Computed values

iPrOH adsorbed on bare MgO(100), adsorbed without dissociation, 0.71/nm² by r²SCAN+rVV10 → closest bonding distance of adsorbate O to surface Mg 2.18 Å, shortest H···acceptor distance in an O-H···O hydrogen bond from the adsorbate 1.75 Å, largest adsorption-induced change in O-H bond length 0.034 Å
Ru(0001)-(2×2) with 0.25 ML of O in hcp sites, surface Ru atom (bonded to 9 Ru, and to F of the adsorbate; 1.2 Å below the adsorbate-free surface's top heavy atom) beside reacted NF3 (split into FN (on Ru) and 2 × F (on Ru)), at a coverage of 0.99/nm² by r²SCAN on r²SCAN+rVV10 geometries (remark: other products may be lower) → ground-state partial charge on Ru from Bader analysis 0.35 e, final-state Bader charge of Ru, including the core-hole charge 0.02 e
SiO$_2$/Si(001) under 1.5% biaxial compressive strain, Si atom (bonded to 1 O at 1.66 Å and 3 Si at 2.28 to 2.54 Å; 1.3 Å from the defect's centre; 0.9 Å into the Si from the interface) at an O vacancy (charge 0; 0.4 Å into the Si from the interface) in a stack by HSE (remark: one small model of the interface) → silicon partial atomic charge (IAO scheme, ground state) 0.56 e
non-crystalline Ga-Zn oxide of metal composition Ga:Zn = 1:5, Zn atom (neighbours O at 1.95, 2.00, 2.05 and 2.07 Å; nearest metal Zn at 2.74 Å; 3.98 Å from the defect) at an O vacancy (charge +1; the missing O was bonded to 4 Zn; nearest metals Zn at 1.8 Å, Zn at 2.1 Å, Zn at 2.3 Å, Zn at 2.5 Å and Zn at 3.4 Å) by LAK on r²SCAN geometries (remark: not checked against measurements; a learned potential made the glass; the isotropic part lacks core polarization; this form is never the stable one in HSE06) → A$_{iso}$(⁶⁷Zn) 11.2 MHz, ⁶⁷Zn hyperfine principal value (smallest in magnitude) 10.6 MHz, principal ⁶⁷Zn HFCC (middle in magnitude) 10.9 MHz, principal ⁶⁷Zn HFCC (largest in magnitude) 12.2 MHz
Pca2₁ ZrO$_2$ with Si on 6.25% and Ce on 6.25% of the cation sites, stress-free, one Zr$_{28}$Si$_2$Ce$_2$O$_{64}$ SQS, monodomain, 1 = long axis, 3 = polarization direction with fluorite as the nonpolar reference by LDA (remark: not checked against measurements) → elastic tensor component C$_{11}$ 339 GPa, elastic tensor component C$_{22}$ 356 GPa, elastic tensor component C$_{33}$ 337 GPa, elastic tensor component C$_{23}$ 133 GPa, elastic tensor component C$_{13}$ 119 GPa, elastic tensor component C$_{12}$ 140 GPa
(10-14) surface of MgCl$_2$, reaction Mg* + 2 Cl* + 2 THF(g) → Mg vacancy + MgCl2(THF)2(g) at a top Mg atom (originally bonded to 5 Cl), 1.56 nm² supercell by ωB97M-V//r²SCAN+rVV10 (remark: not checked against measurements) → overall energy of reaction per atom etched 0.92 eV
tetragonal polymorph of ZrO$_2$ (P42/nmc), +3% biaxial strain relative to the polar phase's (111) plane, lowest-energy orientation for this phase by r²SCAN+rVV10 (remark: this method missed its lab check; the tetragonal cell is distorted, and is tetragonal only on average; functionals disagree widely; the atoms moved further after the cell was relaxed, which leaves some stress) → mean static dielectric constant at fixed strain 34.4, static ε^S$_{33}$ in the film frame, fourfold axis at ~55° to the film normal 28.9, ε$_{min}$^S (static, smallest principal value) 18.6, middle eigenvalue of the static dielectric tensor at fixed strain 34.5, maximum principal value of the clamped static dielectric tensor (constant strain) 50.2
amorphous InGaZnO$_4$ (a-InGaZnO$_4$), Ga atom (bonded to 5 O and 1 H; to 5 O without the defect; 1.83 Å from the defect) at interstitial H (charge -1; as H on metal; nearest metals Zn at 1.6 Å, Ga at 1.8 Å, Ga at 2.7 Å, In at 3.1 Å and Ga at 3.3 Å) by r²SCAN (remark: not checked against measurements; a learned potential made the glass; usually not the lowest form at this charge; without the cell's charged background, about 0.2 eV higher per unit of positive charge; with the core hole its sign may differ) → initial-state Ga 1s core-level shift (CLS) from the mean Ga binding energy in the defect-free film 0.15 eV, initial-state chemical shift of the Ga 1s XPS binding energy from the same atom's defect-free value -0.32 eV